Simulation summary

compound; system; method; remark; IE shift vs. bare film (from bulk E_v, avg. of both faces) [eV]
freestanding HfO2 membrane with (110) faces and 8 cation layers, derived from the polar oIII polymorph (Pca2_1); polar axis [001], HCl-covered surfaces (1 HCl/36 Å² each); one-shot HSE06 on r²SCAN+rVV10 orbitals and geometries; "not checked against measurements; sensitive to the arrangement of H"; 1.86
slab model of the tetragonal ZrO2 (001) surface (P42/nmc, free-standing, 6 cation layers); reference cell for hkl: 3.6 × 3.6 × 5.2 Å, adsorbate loading per face: 2 HF per 26 Å²; one-shot HSE06 on r²SCAN+rVV10 orbitals and geometries; "not checked against measurements; it may have no barrier to the lower form; sensitive to the arrangement of H; only metastable"; -0.05
a free-standing (-111) film of 5 cation layers cut from monoclinic (P21/c) Hf0.5Zr0.5O2; Hf and Zr in alternate planes, with 1 HCl taken up on each face per 44 Å² cell; one-shot HSE06 on r²SCAN+rVV10 orbitals and geometries; "not checked against measurements; sensitive to the arrangement of H"; 0.16
free-standing slab model of the anatase (I41/amd) TiO2 (001) surface containing 6 cation layers; 2×2 slab model with a 57 Å² cross section, 8 H2O added to each of its two faces; one-shot HSE06 on r²SCAN+rVV10 orbitals and geometries; "not checked against measurements; some molecules are loosely bound and turn easily; sensitive to the arrangement of H"; -0.80